PBEsol + spin-orbit coupling + Boltzmann transport run on fcc Ir(100) with one adsorbed Si atom per cell, 118 Å² surface cell (remark: the same calculation in r2SCAN missed its lab check) finished: diffuseness 1 - p of electron scattering (share of drift momentum lost, 0 if specular) = 0.441, added resistivity times thickness per surface of a thick film = 3.39 μΩ cm nm, diffuse-scattering cross-section per defect = 20.3 Å², rise in resistivity times thickness over the clean surface's, scaled to one defect per nm² = 1.56 μΩ cm nm
transition-state theory on ωB97M-V//r2SCAN+rVV10 run on amorphous HfO₂ with 6.7 OH/nm², tetrakis(dimethylamido)hafnium adsorbed on a full inhibitor layer of (diethylamino)trimethylsilane (bound by SiMe3(NEt2) + H* → SiC3H9* + C4H11N; 2.5 per nm²), less one molecule per cell,, 1.19 nm² cell, gas at 10 Pa (remark: not checked against measurements; one patch of a glass that a learned potential made; with estimated vibrations) finished: log10 of the equilibrium fractional coverage by the intact molecule, ignoring reactions (250 °C) = -5.0
harmonic transition-state theory on r2SCAN+rVV10//rev-vdW-DF2 run on O₂* dissociation to 2 O* on C₂H₅/Ru(0001) at a coverage of 5.9 C₂H₅/nm², 1.02 nm² cell (remark: the same calculation in rev-vdW-DF2 missed its lab check on clean surfaces' barriers; any barrier to entering the layer is left out; no saddle was found on the path) finished: log10 of the reaction probability per collision from the gas (300 °C, if the layer doesn't block it) = 0.0
PBE0-D3(BJ) run on gas-phase reaction Ir(C5Me5)(C2H4)2 + H2 → IrH(C2H4)2 + C5Me5H (remark: not checked against measurements) finished: reaction enthalpy at 298 K = 202.9 kJ/mol, reaction entropy at 298 K and 1 bar = 84 J/(mol K)
transition-state theory on ωB97M-V//r2SCAN+rVV10 with a CCSD(T) cluster correction run on amorphous SiO₂ with an OH coverage of 4.1 nm⁻², etch step (*O)3Si(OH) + HF(g) + H2O(g) → (*O)3SiF + H2O(g) + H2O(g) (HF replacing OH, with H2O as the proton's relay), at a site where one Si atom starts bonded to O at 1.59, O at 1.61, O at 1.64, O at 1.65 Å, 1.45 nm² cell (remark: r2SCAN+rVV10 missed its lab check on barriers; one patch of a glass that a learned potential made; one site of one small amorphous model; the surface is metastable, as it has a lower form) finished: log10 of the rate constant of crossing the barrier in s⁻¹ (from the adsorbed state, 25 °C) = -9.9, log10 of the rate constant of crossing the barrier in s⁻¹ (from the adsorbed state, 250 °C) = -0.6, log10 of the rate constant of crossing the barrier in s⁻¹ (from the adsorbed state, 600 °C) = 4.3
rev-vdW-DF2//r2SCAN+rVV10 run on Mo (110), bare, reaction triazole → C2H3N3* (with its ring open; triazole = 1,2,4-triazole), 1.12 nm² cell (remark: not checked against measurements) finished: reaction energy (from the separated reactants to the adsorbed products, with the surface annealed) = -4.10 eV
ωB97X-D3(BJ) run on H + TiCl₃ → HCl + TiCl₂ (abstraction, gas phase) finished: reaction entropy at 298 K and 1 bar = 33.9 J/(mol K), zero-point contribution to the reaction enthalpy = 13.0 kJ/mol
binary-encounter-Bethe (BEB) theory on Hartree-Fock orbitals with an ωB97M-V threshold run on gaseous Ru(CO)3(py), name: tricarbonyl(pyridine)ruthenium (remark: not checked against measurements; Hartree-Fock's electronic state may differ from DFT's) finished: electron-impact ionization rate coefficient (Maxwellian electrons, kT = 2 eV) = 1.1e-15 m³/s, electron-impact ionization rate coefficient (Maxwellian electrons, kT = 3 eV) = 6.6e-15 m³/s, electron-impact ionization rate coefficient (Maxwellian electrons, kT = 5 eV) = 3.5e-14 m³/s, electron-impact ionization rate coefficient (Maxwellian electrons, kT = 10 eV) = 1.7e-13 m³/s